DFT results

| Crystal | Space group | Functional | Lightness in the CIE L*a*b* color space | Redness (a*) | CIELAB b* | Chroma in the CIE L*a*b* colour space |
|---|---|---|---|---|---|---|
| NbRhIn | Immm | r2SCAN | 81 | 1 | 1 | 2 |
| Mg2In8Sn | P4/mmm | r2SCAN | 95 | -1 | 0.00 | 1 |
| ScMgPt4Ga2 | P4/mmm | r2SCAN | 80 | 1 | 8 | 8 |
| Zr₂S₃ | R3̄ | r2SCAN | 51 | 23 | -6 | 23 |
| Ni₂PtGe | I4/mcm | r2SCAN | 84 | -1 | 6 | 6 |
| Ca₂LaAu₂ | P4/mbm | r2SCAN | 81 | 1 | 3 | 4 |
| Pd₂AuSn₄ | R3̄m | r2SCAN | 85 | -4 | -3 | 5 |
| TaNi₂Te₂Se | P2₁/m | r2SCAN+rVV10 | 69 | 1 | -2 | 2 |
| Ti₂RuCu | P4/mmm | r2SCAN | 77 | -2 | 3 | 3 |
| CaZnAl₃ | I4mm | r2SCAN | 81 | 0.00 | -2 | 2 |
| TaNb₁₄Al | P4/mmm | r2SCAN | 81 | 6 | 5 | 7 |
| ordered BaGe₀.₅Si₀.₅ | Amm2 | r2SCAN | 71 | -3 | -3 | 4 |
| Ca6Au2Ga | Fmmm | r2SCAN | 89 | -5 | 13 | 14 |
| Y₃Mg₃IrCuGa | P6̄ | r2SCAN | 83 | -3 | 3 | 4 |
| MnB2 | Pmmn | r2SCAN | 73 | 1 | 0.00 | 1 |
| La₂ScPt₄Zn₃ | P4̄m2 | r2SCAN | 76 | -2 | 10 | 10 |
| D03 PrMg₃ | - | r2SCAN | 80 | -9 | 3 | 9 |
| Zr₄ZnC₂Sb | P6̄m2 | r2SCAN | 74 | 7 | 6 | 9 |
| PuAgSn | P63/mmc | r2SCAN | 78 | -1 | 4 | 4 |
| Ca₂Ag₃ZnGa₄ | P4̄m2 | r2SCAN | 87 | -5 | 12 | 13 |
| Ta₄AlC₃ MAX phase | - | r2SCAN | 81 | -3 | 4 | 5 |
| scandium diiodide (ScI₂) | P6₃mc | r2SCAN+rVV10 | 37 | -2 | -12 | 12 |
| SrMgAu₅ | I4̄m2 | r2SCAN | 87 | -4 | 12 | 13 |
| SrMgRh | P4/nmm | r2SCAN | 79 | -3 | 4 | 5 |